DFT results

Within r2SCAN on HSE06 geometries, C on O's site next to Cl on O's site in monoclinic ZrO2 (P21/c) (charge 0, spin 1/2, on the O site with 4 Zr at a mean 2.21 Å and the O site with 3 Zr at a mean 2.09 Å, about C1 symmetry, nucleus: Zr with 6 O at 2.03 to 2.22 Å and 1 Cl at 2.44 Å, 4.71 Å from the atom with the most spin) (remark: this charge is never the stable one; the sign means little, as η is near 1) is found to have a ⁹¹Zr quadrupole coupling constant CQ of -23.2 MHz.
Within PBEsol on HSE06 geometries, Zr substituting for Al neighboring C substituting for N in AlN (charge +1, spin 1/2, about C3v symmetry, nucleus: Zr with 3 N at 2.04 Å and 1 C at 2.10 Å, part of the defect, 2.1 Å from the atom with the most spin) is found to have a ⁹¹Zr quadrupole coupling constant CQ of -42.4 MHz and an atomic spin population (Voronoi partitioning) of 0.123 electrons.
A vacancy on the O sublattice neighboring Sr substituting for Hf in ordered Hf0.5Zr0.5O2 (Pc) (polar orthorhombic phase, Hf and Zr in alternate (001) planes, charge -1, spin 1/2, on the O site with 2 Hf and 1 Zr at a mean 2.11 Å, about C1 symmetry, nucleus: Zr with 6 O at 2.03 to 2.24 Å, with the most spin) was studied in HSE06, where its ⁹¹Zr quadrupole coupling constant CQ equals -51.7 MHz, its η equals 0.18, its atomic spin population (Voronoi partitioning) equals 0.325 electrons, its PAW-sphere s spin population of the atom equals 0.033 electrons, its p contribution to the site's PAW-sphere spin magnetisation equals 0.007 electrons and its atomic d spin population ρd (PAW sphere) equals 0.141 electrons.